At the MACE-MPA-0 (machine-learned potential) level, InNa7O4 [Cmmm] shows a heat of formation of -1.1 eV per atom.
According to DFT-LDA, In3V3N8 [P-6] (remark: doubtful: it includes the strain energy of another functional's geometry) has a heat of formation of -0.4 eV per atom.
According to PET-MAD-S 1.6 (machine-learned potential), SnTi2CGe2 [P3m1] (remark: doubtful: it includes the strain energy of another functional's geometry) has a heat of formation of 0.2 eV per atom.
Measurements on InF3 (R-3c) find a formation enthalpy of -1189.9 kJ/mol (298 K). At the PET-MAD-S 1.6 (machine-learned potential) level, indium trifluoride [Pm3̄m] shows a heat of formation of -2.8 eV per atom.
According to PET-OMat-S+D3(BJ) (machine-learned potential), MgCd2ZnS4 [P3m1] has a heat of formation of -0.9 eV per atom.
At the PET-MAD-S 1.6 (machine-learned potential) level, In₂Ga₃AlSb₆ [Cm] shows a heat of formation of -0.2 eV per atom.
According to MACE-MPA-0 (machine-learned potential), SnZnO2 [R3m] has a heat of formation of -1.3 eV per atom.
According to rev-vdW-DF2, BaSnO2 [Pma2] has a heat of formation of -2.1 eV per atom.
According to DFT (PBEsol), Ru₂NiSi₆ [I4/mmm] has a heat of formation of -0.4 eV per atom.
According to PBE+D3, Ba₃SSe₂ [P6̄m2] has a heat of formation of -2.2 eV per atom.
According to DFT-LDA, Zn₆SSe₄Te [P3m1] (remark: doubtful: it includes the strain energy of another functional's geometry) has a heat of formation of -0.6 eV per atom.
At the DFT (PBE) level, TiAl₃N₄ [Pm3̄m] shows a heat of formation of -1.2 eV per atom.
At the MACE-MPA-0 (machine-learned potential) level, ordered Mo₀.₅W₀.₅Sb [P3̄m1] shows a heat of formation of 0.6 eV per atom.
At the r2SCAN meta-GGA level, SrTi₂SnO₆ [R32] (remark: doubtful: it includes the strain energy of another functional's geometry) shows a heat of formation of -2.9 eV per atom.
According to MACE-MPA-0 (machine-learned potential), Ti₂ZrMoS₈ [C2/m] has a heat of formation of -1.1 eV per atom.
According to DFT (PBEsol), TaMo₂B₆ [P6/mmm] has a heat of formation of -0.5 eV per atom.